4H-SiC, point defect S$_\text{C}$, 2b site (1/3, 2/3, 0.44), under the growth conditions most favorable for the defect
functional: r2SCAN with HSE06 band edges
midgap formation energy: 2.46 eV

MoSeS (P$\bar{6}$m2, #187), point defect Re$_\text{Mo}$, Wyckoff position 1d (1/3, 2/3, 0.5), most favorable growth conditions for the defect
functional: r2SCAN+rVV10 with HSE06 band edges
remark: further charges may be stable
midgap formation energy: 0.15 eV

Na$_{4}$Pt$_{3}$TiO$_{8}$ (C2/m, #12), point defect V$_\text{Na}$, defect at 4f (0.25, 0.25, 0.5), synthesis conditions under which it forms most readily
functional: r2SCAN with HSE06 band edges
remark: further charges may be stable
midgap formation energy: 0.41 eV

Sr$_{2}$ZnP$_{2}$ (Cmc2$_{1}$, #36), point defect V$_\text{Zn}$, under the most favorable growth conditions for the defect
functional: r2SCAN+rVV10 with HSE06 band edges
midgap formation energy: 0.83 eV